We ran PBEsol on a neutral native nitrogen interstitial in ordered Ga0.5Al0.5N in R-3m, No. 166 (simulation box of 32 atoms) and found that its cell spin magnetic moment is 0.935 μ_B and its largest local spin magnetic moment μ_spin is 0.162 μ_B.
We ran r²SCAN on a neutral bromine monovacancy in Br4CsKPd in Pmmm, No. 47 (simulation box of 28 atoms) and found that its cell spin magnetic moment is 1 μ_B and its largest local spin magnetic moment μ_spin is 0.614 μ_B.
We ran PBEsol on Sb substituting for Si (site 1 of 2) in HfZrSi2O8 in I-4m2 (1 in 6) (remark: doubtful) and found that its cell spin magnetic moment is 0.374 μ_B and its largest local spin magnetic moment μ_spin is 0.078 μ_B.
We ran PBEsol on a neutral scandium monovacancy in InO3Sc in R-3, No. 148 (simulation box of 40 atoms) and found that its cell spin magnetic moment is 3 μ_B and its largest local spin magnetic moment μ_spin is 0.409 μ_B.
We ran PBE+U on an oxygen-on-fluorine substitution (1-fold site) in a sheet of F4V (12.5% O-doped) and found that its cell spin magnetic moment is 0.999 μ_B and its largest local spin magnetic moment μ_spin is 0.981 μ_B.
We ran r²SCAN on a neutral hafnium monovacancy in BaHfS3 in I4/mcm, No. 140 (simulation box of 30 atoms) (remark: doubtful: the moment doesn't fit the electron count, so bands are partly filled on this k-mesh) and found that its cell spin magnetic moment is 1.825 μ_B and its largest local spin magnetic moment μ_spin is 0.133 μ_B.
When a nitrogen-on-oxygen substitution (site 2 of 3) in O8Si3Ti in Immm, No. 71 (substituted fraction x = 1/24) is calculated with r2SCAN+rVV10, the cell spin magnetic moment is 1 μ_B and the largest local spin magnetic moment μ_spin is 0.578 μ_B.
When Sn substituting for P in cristobalite-type BPO4 in I-4 (1 in 5) is calculated with r²SCAN, the cell spin magnetic moment is 1 μ_B and the largest local spin magnetic moment μ_spin is 0.147 μ_B.
We ran PBE+D3(BJ) on a neutral S vacancy (site 1 of 2) in HfS2 in P63mc (24-atom cell) (remark: doubtful: the moment doesn't fit the electron count, so bands are partly filled on this k-mesh) and found that its cell spin magnetic moment is 1.137 μ_B and its largest local spin magnetic moment μ_spin is 0.123 μ_B.
We ran r2SCAN+D3(BJ)-ATM on a neutral lanthanum monovacancy (site 1 of 2) in La2LuO6Y in Pm, No. 6 (simulation box of 30 atoms) and found that its cell spin magnetic moment is 3 μ_B and its largest local spin magnetic moment μ_spin is 0.504 μ_B.
We ran PBE+D3(BJ) on Cl substituting for Se (site 2 of 8) in InGa5Al2Se8 in P3m1 (4.17% Cl) (remark: doubtful) and found that its cell spin magnetic moment is 0.499 μ_B and its largest local spin magnetic moment μ_spin is 0.029 μ_B.
We ran BLYP on a rhenium-on-tungsten substitution in BrSW in F-43m, No. 216 (substituted fraction x = 1/8) (remark: doubtful) and found that its cell spin magnetic moment is 0.430 μ_B and its largest local spin magnetic moment μ_spin is 0.163 μ_B.
When a neutral Ga vacancy (site 3 of 6) in Ga6P5As in Cm (36-atom cell) is calculated with r²SCAN (remark: doubtful: the moment doesn't fit the electron count, so bands are partly filled on this k-mesh), the cell spin magnetic moment is 0.752 μ_B and the largest local spin magnetic moment μ_spin is 0.075 μ_B.
When an aluminum-on-silicon substitution in willemite-II N4Si3 (16.7% Al-doped) is calculated with rSCAN, the cell spin magnetic moment is 1 μ_B and the largest local spin magnetic moment μ_spin is 0.112 μ_B.
When a neutral titanium monovacancy in ordered Hf0.25Zr0.5Ti0.25O2 in I-4, No. 82 (simulation box of 48 atoms) is calculated with r²SCAN, the cell spin magnetic moment is 4 μ_B and the largest local spin magnetic moment μ_spin is 0.756 μ_B.
We ran PBEsol+U on a nitrogen-on-carbon substitution (site 4 of 5) in C5Si4Ti in R3m, No. 160 (20% N-doped) (remark: doubtful) and found that its cell spin magnetic moment is 0.260 μ_B and its largest local spin magnetic moment μ_spin is 0.092 μ_B.
When a neutral aluminum monovacancy in ordered AlAs0.75P0.25 in P-43m, No. 215 (simulation box of 32 atoms) is calculated with r²SCAN, the cell spin magnetic moment is 3.001 μ_B and the largest local spin magnetic moment μ_spin is 0.314 μ_B.
We ran revPBE on an antimony-on-germanium substitution (site 5 of 5) in ordered Si0.5Ge2.5N4 in Pm, No. 6 (substituted fraction x = 1/10) (remark: doubtful) and found that its cell spin magnetic moment is 0.333 μ_B and its largest local spin magnetic moment μ_spin is 0.062 μ_B.
When a neutral arsenic monovacancy in ordered Al0.25In0.25Ga0.5P0.75As0.25 in Pm, No. 6 (simulation box of 32 atoms) is calculated with PBE+D3 (remark: doubtful), the cell spin magnetic moment is 0.154 μ_B and the largest local spin magnetic moment μ_spin is 0.043 μ_B.
When a neutral aluminum monovacancy (site 1 of 4) in ordered Ga0.2Al0.8P0.8As0.2 in Cm, No. 8 (simulation box of 30 atoms) is calculated with PBE (remark: doubtful: the moment doesn't fit the electron count, so bands are partly filled on this k-mesh), the cell spin magnetic moment is 1.735 μ_B and the largest local spin magnetic moment μ_spin is 0.238 μ_B.
We ran PBE+D3(BJ) on a neutral gallium monovacancy (site 2 of 5) in AlGa5N6 in Cm, No. 8 (simulation box of 36 atoms) and found that its cell spin magnetic moment is 3 μ_B and its largest local spin magnetic moment μ_spin is 0.550 μ_B.
We ran PBE+D3 on a neutral Al interstitial in Al2Se3 in R3 (40-atom cell) (remark: doubtful) and found that its cell spin magnetic moment is 0.500 μ_B and its largest local spin magnetic moment μ_spin is 0.018 μ_B.
We ran RPBE on a sulfur-on-nitrogen substitution (site 1 of 2) in Li16N8Nb2O in R-3, No. 148 (substituted fraction x = 1/8) and found that its cell spin magnetic moment is 1 μ_B and its largest local spin magnetic moment μ_spin is 0.274 μ_B.
When a neutral N vacancy in wurtzite AlN in P63mc (36-atom cell) is calculated with r2SCAN+D3(BJ)-ATM, the cell spin magnetic moment is 1 μ_B and the largest local spin magnetic moment μ_spin is 0.026 μ_B.